Computed values

amorphous In-Ga-Zn oxide (In:Ga:Zn = 3:2:1), O atom (bonded to 3 In and 1 Zn; 3.55 Å from the defect) at an O vacancy (charge 0; the missing O was bonded to 3 In; nearest metals In at 1.7 Å, In at 2.0 Å, In at 2.3 Å, Ga at 3.0 Å and Ga at 3.5 Å) / r²SCAN (remark: not checked against measurements; a learned potential made the glass; with the core hole its sign may differ) / initial-state ΔBE(O 1s) vs. the O mean in the defect-free film: 0.35 eV / O 1s BE shift (initial state only, same atom, defective minus pristine): -0.23 eV
amorphous ternary oxide containing gallium and zinc in a mole ratio of 2 to 1, O atom (bonded to 2 Ga and 2 Zn; to 1 Ga and 2 Zn without the defect; 3.81 Å from the defect) at an O vacancy (charge 0; the missing O was bonded to 2 Ga and 2 Zn; nearest metals Zn at 2.1 Å, Ga at 2.2 Å, Ga at 2.2 Å, Zn at 2.3 Å and Ga at 3.5 Å) / r²SCAN (remark: not checked against measurements; a learned potential made the glass; with the core hole its sign may differ) / initial-state ΔBE(O 1s) vs. the O mean in the defect-free film: -0.23 eV / O 1s BE shift (initial state only, same atom, defective minus pristine): 0.87 eV
amorphous ternary oxide containing indium and gallium in a mole ratio of 2 to 1, O atom (bonded to 2 In and 1 Ga; 3.51 Å from the defect) at an O vacancy (charge +2; the missing O was bonded to 3 In; nearest metals In at 1.8 Å, In at 2.1 Å, In at 2.5 Å, In at 3.3 Å and Ga at 3.3 Å) / r²SCAN (remark: not checked against measurements; a learned potential made the glass; includes a lasting rearrangement of the glass; without the cell's charged background, about 0.2 eV higher per unit of positive charge; with the core hole its sign may differ) / initial-state ΔBE(O 1s) vs. the O mean in the defect-free film: -0.69 eV / O 1s BE shift (initial state only, same atom, defective minus pristine): -0.01 eV
amorphous phase of In-Ga-Zn-O with 3:1:1 cation stoichiometry, O atom (bonded to 4 In; 2.53 Å from the defect) at an O vacancy with one H 3.4 Å away (charge -1; as H on metal; the missing O was bonded to 2 In, 1 Ga and 1 Zn; the metals nearest to the vacant site are In at 1.9 Å, In at 1.9 Å, In at 2.5 Å, Zn at 2.5 Å and Ga at 3.3 Å) / r²SCAN (remark: not checked against measurements; a learned potential made the glass; metals trap two of the electrons, and in HSE06 such forms are almost never as stable as charge +1; without the cell's charged background, about 0.2 eV higher per unit of positive charge; with the core hole its sign may differ) / initial-state ΔBE(O 1s) vs. the O mean in the defect-free film: 0.09 eV / O 1s BE shift (initial state only, same atom, defective minus pristine): 0.20 eV
amorphous ternary oxide containing gallium and zinc in a mole ratio of 5 to 1, O atom (bonded to 2 Ga and 1 Zn; 3.46 Å from the defect) at an O vacancy holding two H (charge +2; as one H on metal and a hydroxyl; the missing O was bonded to 3 Ga; nearest metals Ga at 1.9 Å, Ga at 2.0 Å, Ga at 2.1 Å, Zn at 3.0 Å and Ga at 3.1 Å) / r²SCAN (remark: not checked against measurements; a learned potential made the glass; without the cell's charged background, about 0.2 eV higher per unit of positive charge; with the core hole its sign may differ) / initial-state ΔBE(O 1s) vs. the O mean in the defect-free film: 0.10 eV / O 1s BE shift (initial state only, same atom, defective minus pristine): -0.08 eV
amorphous ternary oxide containing indium and gallium in a mole ratio of 1 to 2, O atom (bonded to 3 Ga; 2.59 Å from the defect) at an O vacancy holding one H (charge -1; as H on metal; the missing O was bonded to 1 In and 2 Ga; nearest metals Ga at 1.6 Å, In at 1.7 Å, Ga at 2.1 Å, Ga at 3.2 Å and Ga at 3.8 Å) / r²SCAN (remark: not checked against measurements; a learned potential made the glass; metals trap two of the electrons, and in HSE06 such forms are almost never as stable as charge +1; without the cell's charged background, about 0.2 eV higher per unit of positive charge; with the core hole its sign may differ) / initial-state ΔBE(O 1s) vs. the O mean in the defect-free film: -0.01 eV / O 1s BE shift (initial state only, same atom, defective minus pristine): -0.06 eV
amorphous ternary oxide containing indium and zinc in a mole ratio of 1 to 2, O atom (bonded to 2 In and 2 Zn; 3.51 Å from the defect) at an O vacancy holding one H (charge -1; as H on metal; the missing O was bonded to 5 Zn; nearest metals Zn at 1.8 Å, Zn at 1.9 Å, Zn at 2.1 Å, Zn at 2.2 Å and Zn at 2.3 Å) / r²SCAN (remark: not checked against measurements; a learned potential made the glass; it may ionize in a larger cell; metals trap two of the electrons, and in HSE06 such forms are almost never as stable as charge +1; without the cell's charged background, about 0.2 eV higher per unit of positive charge; with the core hole its sign may differ) / initial-state ΔBE(O 1s) vs. the O mean in the defect-free film: -0.08 eV / O 1s BE shift (initial state only, same atom, defective minus pristine): -0.19 eV
amorphous ternary oxide containing indium and zinc in a mole ratio of 5 to 1, O atom (neighbours In at 2.16 Å (which has 5 O), In at 2.21 Å (6 O), In at 2.27 Å (6 O), In at 2.29 Å (6 O)), non-defective cell, melt-quench realization 4 / r²SCAN (remark: not checked against measurements; a learned potential made the glass) / initial-state ΔBE(O 1s) vs. the O mean in the defect-free film: 0.10 eV